Calculated properties

compound, space group, case, functional, remark, result
HfTi2SiO8, P2/m, "neutral vacancy on the O sublattice (next to 2 Hf and 1 Ti), periodic cell with 48 atoms", PBEsol, "doubtful: the moment doesn't fit the electron count, so bands are partly filled on this k-mesh", total magnetization of the cell 0.731 μB; highest spin magnetic moment among all atomic sites 0.048 μB
Pd3In2As(100) surface, Cmc2_1, 11.6 Å thick film, PET-OMat-S (machine-learned potential), "doubtful: the cells may differ in a second way, such as a distortion that only some of them made, so their differences needn't come from the stated change", surface formation energy 0.80 J m⁻²
CdHg7S3Te5, P1, -, r2SCAN, -, a 4.484 Å; b 7.765 Å; cell length c 15.43 Å
CrRh2Te4, C2/m, -, MACE-MPA-0 (machine-learned potential), -, atomic volume 23.0 A^3/atom
Rh3Ga(100) surface, Pmmn, 6.6 Å thick film, rev-vdW-DF2, -, WF 5.13 eV
Ga2Al2P3Sb, C2, "neutral antisite P on the Al sublattice, periodic cell with 32 atoms", PBEsol, doubtful, total magnetization of the cell 0.331 μB; highest spin magnetic moment among all atomic sites 0.038 μB
D011 nickel trialuminide, -, -, AM05, -, mean density of states in a window of roughly ±0.4 eV centred on EF 0.288 states/eV per atom
Ga2Al5As2Sb5, R3m, "neutral antisite Ga on the Sb sublattice (site 5 of 5), relative to the pure elements, supercell of 42 atoms", PET-OMat-S (machine-learned potential), -, formation energy E_f 1.22 eV
TiIrZn2(110) surface, F-43m, 10.8 Å thick film, HSE06, -, theoretical energy gap 0.00 eV
ScRuCo2C, P4/mmm, -, r2SCAN, -, "C13 106.4 GPa; C33 478.9 GPa; C44 104.8 GPa; highest spin magnetic moment among all atomic sites 1.012 μB; VRH Poisson's ratio 0.280; speed of sound (longitudinal, polycrystalline) 6.653 km/s"
4Hb-tantalum diselenide, P6_3/mmc, "substitutional Sb on the Se site (site 2 of 2), 1 out of 32", rVV10, "doubtful: the cells may differ in a second way, such as a distortion that only some of them made, so their differences needn't come from the stated change", substitution energy 2.00 eV
Sr3Cu9Al2, C2/m, "substitutional Fe on the Cu site (4-fold site), 1 out of 18", PBEsol, -, substitution energy 0.76 eV
MnFe5CoGe, Pm, -, r2SCAN, -, magnetization M 2.23 μB per atom
CaSnTeO6, P312, "(11-20) surface, 5.3 Å film", r2SCAN, -, surface formation energy 1.41 J m⁻²
Ca4PbTe5, I4/mmm, "(100) surface, 9.0 Å film", r2SCAN+rVV10, -, CBM depth below vacuum 3.16 eV
Y3Sc2(001) surface, C2/c, 4.1 Å thick film, r2SCAN, -, mean density of states in a window of roughly ±0.2 eV centred on EF 1.847 states/eV per atom
TiRuIrSn, I-4m2, "neutral antisite Ir on the Ru sublattice, periodic cell with 32 atoms", r2SCAN-L, -, mean density of states in a window of roughly ±0.4 eV centred on EF 0.363 states/eV per atom
B1 neptunium monosulfide(001) surface, -, 8.1 Å thick film, MVS, -, WF 2.15 eV
C15 TaCo2, Fd-3m, "Rh substituting for Co, 1 in 16", PBEsol, -, substitution energy 0.08 eV
Pb4CdSe2Te3, Cm, "substitutional S on the Se site (next to 3 Cd and 3 Pb), 1 out of 6", HSE06, -, theoretical max. energy gap near EF 0.954 eV; theoretical gap between the highest occupied and lowest unoccupied levels 0.954 eV
Al8Si(101) surface, I4/mmm, 10.8 Å thick film, HSE06, -, theoretical energy gap 0.00 eV
CoPtCuAl5, P4mm, -, PBEsol+DMFT, -, theoretical energy gap 0.00 eV
Mg2Pd10AlGa3, Amm2, -, PET-OMat-S (machine-learned potential), -, B0 129 GPa
MgZrRhIn, F-43m, "(110) surface, 11.6 Å film", r2SCAN, -, WF 3.86 eV
Ti2Ni, Fd-3m, "In substituting for Ti (6-fold site), 1 in 16", PBEsol, -, mean density of states in a window of roughly ±0.4 eV centred on EF 1.387 states/eV per atom
TiPd2, I4/mmm, "substitutional vanadium on the Pd site, 1 out of 18", HSE06, -, substitution energy 0.57 eV
LaPdP, P6_3/mmc, "substitutional Zn on the Pd site, 1 out of 8", MACE-MPA-0 (machine-learned potential), -, substitution energy 1.03 eV
LaLu3Te2SeS, Pm, -, r2SCAN, -, B0 74 GPa
ordered CuGa0.5Al1.5, P-4m2, -, r2SCAN, -, a 4.048 Å; cell length c 5.732 Å
Co4Ni3, Immm, "(110) surface, 8.0 Å film", r2SCAN, -, mean density of states in a window of roughly ±0.2 eV centred on EF 0.891 states/eV per atom; spin polarisation near the Fermi level -68.19 %; highest spin magnetic moment among all atomic sites 2.036 μB
Ti5Ge3, P6_3/mcm, "substitutional Cu on the Ge site, 1 out of 12", r2SCAN+rVV10, -, substitution energy 2.06 eV
hafnium digermanide, C2/c, "substitutional Ta on the Hf site, 1 out of 10", optB86b-vdW, -, mean density of states in a window of roughly ±0.4 eV centred on EF 0.337 states/eV per atom